compound	space group	functional	calculated band gap [eV]
BaSrFeSbO6	F-43m	HSE06 hybrid DFT	2.88